DFT results

ZrTiIr4Cu2 (space group P4/mmm), m/n superlattice, m = 2, n = 2 by PET-OMat-S (machine-learned potential) => mean atomic volume 14.6 Å³/atom